Computed values

| Formula | System | Theory | Shortest C–Cu interatomic distance involving the solute [Å] | C solute charge from Bader analysis [e] | Voronoi volume of the C solute [Å3] |
|---|---|---|---|---|---|
| C at the Σ13 (320)[001] symmetric tilt grain boundary in fcc Cu | most stable site, one solute atom per 0.69 nm² | r2SCAN | 1.95 | -0.98 | 8.0 |